Computed values

We ran DFT (LDA) on Ga2TeSe (P3m1) (remark: doubtful: the gap is so narrow that the bands may be inverted) and found that its electron effective mass m* is 0.08 m_0. We ran GLLB-SC on MoHfGaAlO8 (Cm) (biaxially strained by +1.2% in the (010) plane) (remark: doubtful) and found that its electron effective mass m* is 2.03 m_0. We ran DFT-PBEsol on Ta2AgLiO6 (R32) (biaxially strained by +3% in the (0001) plane) (remark: doubtful) and found that its electron effective mass m* is 0.58 m_0. We ran DFT-PBEsol on GaBaLiP2 (I-4m2) (under uniaxial strain of +2% in the [001] direction) and found that its electron effective mass m* is 0.30 m_0.